First-principles data

crystal & functional & remark & dissociation enthalpy (T = 298 K) [kJ/mol] \\
\hline
gas-phase reaction [SnI2]2 → 2 SnI2 & r²SCAN-D4//PBE0-D3(BJ) & - & 102.1 \\
the gas-phase reaction [AlMe2Br]2 → 2 AlMe2Br & ωB97M(2)//PBE0-D3(BJ) & - & 118.3 \\
gas-phase reaction [CuH]2 → 2 CuH & r²SCAN-D4//PBE0-D3(BJ) & not checked against measurements & 145.0 \\
gas-phase reaction [Be(OiPr)2]2 → 2 Be(OiPr)2 & r²SCAN-D4//PBE0-D3(BJ) & not checked against measurements & 244.6 \\